Calculated properties

Formula, System, Theory, Remark, Result
Cl atom elimination from Te(SiH3)Cl upon gas-phase electron capture to leave the Te(SiH3)⁻ anion, -, B2GP-PLYP-D3(BJ)//ωB97X-D3(BJ), not checked against measurements, thermochemical reaction threshold ΔE(0 K) 0.15 eV
gas-phase dissociation Ru(allyl)I(CO)2 → Ru(allyl)(CO)2 + I, -, PBE0-D3(BJ)//ωB97X-D3(BJ), not checked against measurements, bond dissociation energy (BDE) at 0 K 2.16 eV
gas-phase dissociation InH2(SiMe3)⁻ → InH2⁻ + SiMe3, -, ωB97M-V//ωB97X-D3(BJ), not checked against measurements, D(0 K) 2.05 eV
m-phase HfO2 (P21/c) containing calcium at 6.25% and molybdenum at 6.25% of all cations, "σ = 0, single SQS configuration, Hf28Ca2Mo2O64", r²SCAN+rVV10, not checked against measurements, total energy difference with respect to the polar Pca2_1 polymorph -30.3 meV per formula unit
amorphous In-Ga-Zn-O (In:Ga:Zn = 1:2:1), "Ga atom (bonded to 4 O; 3.86 Å from the defect) at interstitial H (charge -1; as H on metal; nearest metals Zn at 1.8 Å, In at 1.9 Å, Zn at 2.8 Å, Ga at 3.0 Å and Zn at 3.2 Å)", HSE06 on r²SCAN geometries, "such values missed their lab check; a learned potential made the glass; usually not the lowest form at this charge; includes a lasting rearrangement of the glass; the sign means little, as η is near 1", NQCC C_Q for Ga-71 11.5 MHz
single gas-phase pair of neutral Li and Sb atoms, "lowest potential curve found, separated-atom asymptote set to zero", scalar-relativistic ωB97M-V, not checked against measurements, pair interaction energy at an interatomic distance of 0.1 Å 10194.9 eV; pair interaction energy at an interatomic distance of 0.125 Å 7035.9 eV; pair interaction energy at an interatomic distance of 0.15 Å 5133.1 eV; pair interaction energy at an interatomic distance of 0.2 Å 3058.5 eV; pair interaction energy at an interatomic distance of 0.25 Å 1959.4 eV; pair interaction energy at an interatomic distance of 0.3 Å 1300.2 eV
gas-phase dissociative ionization e⁻ + InMe2(dmae) → InMe2⁺ + dmae + 2 e⁻, dmae: 2-dimethylaminoethoxo, r²SCAN-D4//ωB97X-D3(BJ), not checked against measurements, thermochemical reaction threshold ΔE(0 K) 9.54 eV
oxygen vacancy near the a-SiO2/a-InGaZnO4 interface, "d_int = 1.3 Å (in a-InGaZnO4, from interface #1)", HISS, one site in one model; a metastable level in HSE06; the glass itself may hold the carrier; the same calculation in HSE06 missed its lab check, thermodynamic transition level ε(+1/0) relative to the valence band maximum of amorphous InGaZnO4 2.67 eV
F-43m InAs containing 2.8×10²⁰ cm⁻³ of Mg_In defects (1.56% of In sites), "periodically arranged neutral impurities, cell dimensions from r2SCAN+rVV10 for the undoped crystal, no spin-orbit interaction", LAK on r²SCAN geometries, not checked against measurements, number of mobile holes per impurity atom 1
"amorphous WO3, OH coverage 4.1 nm⁻² (native WOx model)", "reaction O-H* + MoOCl4 → O-MoCl4(OH)*, 1.46 nm² of surface per supercell", rev-vdW-DF2//r²SCAN+rVV10, r2SCAN+rVV10 missed its lab check on barriers; one patch of a glass that a learned potential made; other bonds change too; the saddle may be that of another motion, activation barrier relative to the adsorbed state 0.89 eV; E_TS relative to the separated reactants 0.09 eV
non-crystalline InGaZnO4, "In atom (with a share of the trapped electrons; neighbours O at 2.10, 2.16, 2.25 and 2.26 Å; nearest metal Ga at 2.63 Å; 1.86 Å from the defect) at an O vacancy (charge 0; the missing O was bonded to 2 In and 1 Ga; nearest metals Ga at 1.7 Å, In at 1.9 Å, In at 2.7 Å, In at 3.5 Å and In at 3.6 Å)", r2SCAN, "such values missed their lab check, which had only other elements; a learned potential made the glass", C_Q (e²qQ/h) of ¹¹⁵In -240 MHz; electric-field-gradient (EFG) asymmetry η 0.60
α-cristobalite SiO2(101) surface with a single-silanol density of 4.9 nm⁻², "reaction O-WF5* + NH3 → O-WF4(NH2)* + HF (co-reactant's ligand exchange; following O-H* + WF6 → O-WF5* + HF; the grafted W is bonded to one O of the surface), slab model with a 1.63 nm² lateral cell", rev-vdW-DF2//r²SCAN+rVV10, not checked against measurements; other bonds change too, "overall reaction energy, from separated reactants to separated products 0.46 eV"
amorphous Si:H at 10 at.% H concentration (cell composition H12Si108), "one N2 molecule, site of lowest insertion energy in one supercell, nearest atom of the unperturbed glass 2.77 Å from its center, tightest contact N–Si 2.77 Å, thermal motion neglected", r²SCAN+rVV10, "a learned potential made the glass; for the intact gas, which may also react with the glass", net Bader charge on the molecule -0.20 e; molecular bond distance d_mol 1.122 Å; max. glass-atom displacement 0.15 Å; energy cost of deforming the glass 0.09 eV
free-standing (011) slab of polar orthorhombic (Pca21) HfO2 with 8 cation layers, "polar axis [001], coverage of 2 H2O per 37 Å² on each face, with 1 H⁺ per 37 Å² shifted from the positive face to the negative face", r²SCAN+rVV10, not checked against measurements; sensitive to the arrangement of H, E_vac at the face with positive polarisation charge referenced to E_vac at the face with negative polarisation charge 1.37 eV
the third transition state in the aqueous cleavage of the Si-Si bond of Si(SiH3)2(OH)-SiH3 (a cluster model of silicon) by HF, "4 further explicit waters, etchant at 1 mol/L, associative path; at this point: H transfer", ωB97M-V/SMD//B3LYP-D4, -, IAO charge on the central Si atom 1.07 e; charge of the departing Si atom in the intrinsic atomic orbital basis -0.07 e
the aqueous cleavage of the Si-H bond of Si(GeH3)3-H (a cluster model of SiGe) by HF, "3 further explicit waters, etchant at 1 mol/L, associative path", ωB97M-V/SMD//B3LYP-D4, this method missed its lab check, gas-phase electronic energy component of the Gibbs free energy of activation at 25 °C 83.3 kJ/mol; contribution of implicit solvation to the free energy of activation at 25 °C -30.3 kJ/mol; contribution of the zero-point energy change to the free energy of activation at 25 °C -10.4 kJ/mol; thermal enthalpy component of the free energy barrier at 25 °C 4.5 kJ/mol; −TΔS contribution to ΔG‡ at 25 °C 39.9 kJ/mol